DFT results

Ni3Cu4 (space group R3m) by r2SCAN -> density of states within about 0.4 eV of the Fermi energy 0.708 states/eV per atom, spin polarisation near the Fermi level -51.92 %, largest local spin magnetic moment μ_spin 0.732 Bohr magnetons
Ti5Nb2Au (space group I4/mmm), neutral Ti vacancy (next to 8 Ti), 32-atom cell by HSE06 -> density of states within about 0.4 eV of the Fermi energy 0.983 states/eV per atom
Nb2Co3Cu (space group R-3m, No. 166), Cu_Nb^0 defect, cell size N_atoms = 24 by optB86b-vdW -> density of states within about 0.4 eV of the Fermi energy 1.452 states/eV per atom, total magnetic moment per cell 0.058 Bohr magnetons, largest local spin magnetic moment μ_spin 0.006 Bohr magnetons
MoAl5 (space group P6322, No. 182) by r²SCAN+D3(BJ)-ATM -> density of states within about 0.4 eV of the Fermi energy 0.190 states/eV per atom